Simulation summary

Q: What does HSE06 give for the (1 0 0) Ge3LaPt surface [I4mm, #107] (4.5 Å thick film)?
A: The work function φ is 4.32 eV.

Task: estimate the r²SCAN+SOC result for the (1 1 0) IrMgSc2 surface [P4/mmm, #123] (4.4 Å thick film).
Answer: work function φ 3.46 eV

Task: estimate the r²SCAN result for the (11-20) AgAl3Ti2 surface [P3m1, #156] (7.3 Å thick film).
Answer: work function φ 3.84 eV

Q: What does HSE06 give for the (100) surface of NbW2 [Cmmm] (4.8 Å film)?
A: The work function φ is 3.90 eV.

Task: estimate the r²SCAN result for the (11-20) CNbTi surface [R3m, #160] (7.7 Å thick film).
Answer: work function φ 3.18 eV

Task: estimate the HSE06 result for the (1 1 0) CoFeSb4 surface [P2/m, #10] (11.2 Å thick film) (remark: doubtful).
Answer: work function φ 4.68 eV

Q: What does GGA-PBEsol give for the (1 1 0) AgCaLaY surface [P4mm, #99] (12.8 Å thick film)?
A: The work function φ is 2.99 eV.

Task: estimate the mTASK result for the (11-20) NiTe surface [R3m, #160] (20.7 Å thick film).
Answer: work function φ 4.35 eV